Computed values

Within r2SCAN molecular dynamics, one impact of a neutral 14.3 eV Xe atom on uncovered Pt(111) substrate (polar angle of incidence 45°, impact parameters of 1.71 Å and 0.47 Å with respect to two first-layer Pt atoms, surface temperature 0 K, depth counted downward from the top host atom) (remark: one trajectory, not a mean) is found to have a distance of the incident particle from the nearest target atom 1.3 fs into the simulation of 4.44 angstrom, a distance of the incident particle from the nearest target atom 16.5 fs into the simulation of 3.99 angstrom, a distance of the incident particle from the nearest target atom 30.6 fs into the simulation of 3.65 angstrom, a distance of the incident particle from the nearest target atom 44.8 fs into the simulation of 3.15 angstrom, a distance of the incident particle from the nearest target atom 59 fs into the simulation of 2.64 angstrom and a distance of the incident particle from the nearest target atom 73.7 fs into the simulation of 2.22 angstrom. Within r2SCAN molecular dynamics, one impact of a neutral 15 eV Ar atom on ML MoS2 (launched straight down at a 0 K slab, toward a spot 0.1 Å from the middle of the widest space between top atoms, on a line 1.73 Å from one top S and 1.87 Å from a second, depths counted down from the highest host atom, negative values lying above it) (remark: one trajectory, not a mean) is found to have a distance of the incident particle from the nearest target atom 78.1 fs into the simulation of 2.46 angstrom, a distance of the incident particle from the nearest target atom 93.9 fs into the simulation of 2.80 angstrom, a distance of the incident particle from the nearest target atom 106.7 fs into the simulation of 3.32 angstrom and a distance of the incident particle from the nearest target atom 119.1 fs into the simulation of 3.90 angstrom. Within r2SCAN molecular dynamics, one impact of a neutral 15 eV He atom on uncovered W(100) substrate (perpendicular impact on a slab at 0 K, lateral offsets of 1.63 Å from an uppermost W and 1.06 Å from W lying 1.5 Å below the top, depth positive below the highest host atom) (remark: one trajectory, not a mean) is found to have a distance of the incident particle from the nearest target atom 116.9 fs into the simulation of 3.49 angstrom. One impact of a neutral 48 eV Ar atom on (0001) surface of graphite (normal impact, aim point at in-plane distances of 0.08 and 1.36 Å from two outermost-layer C atoms, sample at 0 K, depths referenced to the topmost host atom, negative outward) was studied in r2SCAN molecular dynamics (remark: one trajectory, not a mean), where its distance of the incident particle from the nearest target atom 38.5 fs into the simulation equals 2.31 angstrom, its distance of the incident particle from the nearest target atom 80.7 fs into the simulation equals 2.25 angstrom, its distance of the incident particle from the nearest target atom 93.7 fs into the simulation equals 2.35 angstrom, its distance of the incident particle from the nearest target atom 105.2 fs into the simulation equals 2.66 angstrom, its distance of the incident particle from the nearest target atom 125.3 fs into the simulation equals 3.57 angstrom and its distance of the incident particle from the nearest target atom 135.3 fs into the simulation equals 3.89 angstrom. One impact of a neutral 5 eV H atom on fluorinated m-HfO2(-111) slab with F coverage of 18.3 nm⁻² (incident along the normal, aimed at a point 0.1 Å from the highest Hf atom, on a line that passes 0.54 Å from F 1.8 Å above the top and 0.10 Å from Hf at the top, slab at 0 K, depths below the host's highest atom, negative above it) was studied in r2SCAN molecular dynamics (remark: one trajectory, not a mean), where its distance of the incident particle from the nearest target atom 11.8 fs into the simulation equals 1.40 angstrom, its distance of the incident particle from the nearest target atom 14 fs into the simulation equals 1.86 angstrom, its distance of the incident particle from the nearest target atom 21 fs into the simulation equals 1.90 angstrom, its distance of the incident particle from the nearest target atom 27.9 fs into the simulation equals 1.42 angstrom, its distance of the incident particle from the nearest target atom 34.8 fs into the simulation equals 2.17 angstrom and its distance of the incident particle from the nearest target atom 41.4 fs into the simulation equals 3.04 angstrom. Within r2SCAN molecular dynamics, one impact of a neutral 25 eV Ar atom on amorphous Si3N4 bearing fluorine and NH in a rearranged geometry (0° off-normal, 0 K slab, initial line of flight 0.33 Å from H (z = 1.0 Å) and 0.78 Å from N (z = 1.8 Å), depth z positive into the slab from the outermost host atom) (remark: one trajectory, not a mean; a learned potential made the glass) is found to have a distance of the incident particle from the nearest target atom 37.5 fs into the simulation of 2.33 angstrom, a distance of the incident particle from the nearest target atom 49.7 fs into the simulation of 2.66 angstrom, a distance of the incident particle from the nearest target atom 82 fs into the simulation of 2.34 angstrom, a distance of the incident particle from the nearest target atom 161.3 fs into the simulation of 2.21 angstrom, a distance of the incident particle from the nearest target atom 227.8 fs into the simulation of 2.73 angstrom and a distance of the incident particle from the nearest target atom 271.7 fs into the simulation of 3.60 angstrom. One impact of a neutral 50 eV Ar atom on pristine Si(100) in the p(2×2) asymmetric-dimer structure (incident at 55° from the normal, on a line that passes 0.80 Å from Si at the top and 1.31 Å from Si 1.4 Å below the top, slab at 0 K, depths below the host's highest atom, negative above it) was studied in r2SCAN molecular dynamics (remark: one trajectory, not a mean), where its distance of the incident particle from the nearest target atom 23.5 fs into the simulation equals 1.70 angstrom, its distance of the incident particle from the nearest target atom 30.1 fs into the simulation equals 2.52 angstrom, its distance of the incident particle from the nearest target atom 49 fs into the simulation equals 2.07 angstrom, its distance of the incident particle from the nearest target atom 68.2 fs into the simulation equals 2.78 angstrom, its distance of the incident particle from the nearest target atom 93.7 fs into the simulation equals 2.53 angstrom and its distance of the incident particle from the nearest target atom 112.8 fs into the simulation equals 3.83 angstrom. One impact of a neutral 25 eV Ar atom on amorphous SiO2 with 1.4 free OH per nm² (incident along the normal, on a line that passes 1.52 Å from O 3.6 Å below the top and 1.12 Å from O 6.3 Å below the top, slab at 0 K, depths below the host's highest atom, negative above it) was studied in r2SCAN molecular dynamics (remark: one trajectory, not a mean; a learned potential made the glass), where its distance of the incident particle from the nearest target atom 517.5 fs into the simulation equals 3.73 angstrom. One impact of a neutral 25 eV Ar atom on Cl:Si0.5Ge0.5(100)-2×1 with one terminal Cl on each of the two atoms of every dimer (projectile launched perpendicular to the surface, aimed to miss chlorine at height 1.9 Å by 1.58 Å and silicon at depth 2.5 Å by 1.82 Å, 0 K substrate, negative depths lie above the highest host atom) was studied in r2SCAN molecular dynamics (remark: one trajectory, not a mean), where its distance of the incident particle from the nearest target atom 33.3 fs into the simulation equals 2.16 angstrom, its distance of the incident particle from the nearest target atom 41.2 fs into the simulation equals 2.28 angstrom, its distance of the incident particle from the nearest target atom 85.5 fs into the simulation equals 2.04 angstrom, its distance of the incident particle from the nearest target atom 190.2 fs into the simulation equals 2.79 angstrom, its distance of the incident particle from the nearest target atom 271.2 fs into the simulation equals 2.69 angstrom and its distance of the incident particle from the nearest target atom 352.2 fs into the simulation equals 4.06 angstrom.